First-principles data

Formula  Symmetry  Case  Functional  Remark  ΔE_sub [eV]
Fe4TiSi3  P4/mmm  Ge substituting for Si (site 3 of 3), 1 in 12  DFT (r2SCAN)  -  1.34
SrCa3Hf4O12  Pm  Ba substituting for Ca (site 2 of 3), 1 in 6  DFT-PBEsol  -  0.55
intermetallic FePtPd2Ni4  Pmmm  gold substituting for nickel (next to 4 Ni, 4 Pd and 4 Pt), 1 in 16  DFT (LDA)  doubtful: it includes the strain energy of another functional's geometry  0.47
intermetallic La3Sn4Bi  I4/mcm  gallium substituting for tin, 1 in 16  DFT-PBEsol  -  0.04